Calculated properties

1. monoclinic Bi4PO4Cl in C2/m: DFT-PBEsol (remark: doubtful: the gap is so narrow that the bands may be inverted) directional harmonic mean hole mass ⟨1/mh*⟩⁻¹ 0.359 mₑ
2. Bi2Sb2SeS2Te3, two-dimensional (2D) nanosheet: DFT-PBE mean nearest-neighbour (NN) spacing 2.839 Å, geometric thickness (center to center of the outermost atoms) 7.394 Å, cell parameter a 4.219 Å, cell parameter along the b axis 7.297 Å, mean Se–neighbor distance (3 nearest neighbors) 3.082 Å, mean S–neighbor distance (3 nearest neighbors) 2.735 Å
3. monoclinic GeSn5N8 in Pm: DFT-r2SCAN (remark: doubtful: it includes the strain energy of another functional's geometry) formation energy per atom 0.18 eV atom⁻¹
4. trigonal WSiC2 in P3m1, neutral Si_C (next to 4 Si), 32-atom cell, from the pure elements: DFT-r2SCAN formation energy 3.51 eV
5. La2MnGa6, (111)-oriented film, about 10 Å thick (on the ordered crystal's own axes), with Ge for the outermost Ga: DFT-PBEsol mean nearest-neighbour (NN) spacing 2.668 Å, geometric thickness (center to center of the outermost atoms) 8.028 Å, substituent–host nearest-neighbor distance in the film 2.527 Å
6. Ta4Nb2AsPC4 in Cm: PET-OMAD-S (machine-learned potential) formation energy per atom -0.22 eV atom⁻¹
7. orthorhombic Cs2Se3 in Cmc21: revTPSS effective mass of electrons 0.54 mₑ
8. cubic Mo (110) surface in Im-3m, 13.4 Å film: DFT-PBE average DOS within approximately ±0.2 eV of the Fermi level 0.828 states/eV per atom
9. cristobalite-like GeSe2 (110) surface in I-42d, 14.3 Å film: DFT-PBE (remark: doubtful: it includes the strain energy of another functional's geometry) surface energy γ 0.41 J/m2
10. In2CTe in R3m, (11-20) surface, 8.0 Å film: PBE+D4 electron affinity χ 4.21 eV
11. InGaSSe in R3m: LDA (VWN) directional harmonic mean hole mass ⟨1/mh*⟩⁻¹ 0.156 mₑ
12. Ru3TiAl2 in P-3m1: DFT-PBE average DOS within approximately ±0.4 eV of the Fermi level 0.599 states/eV per atom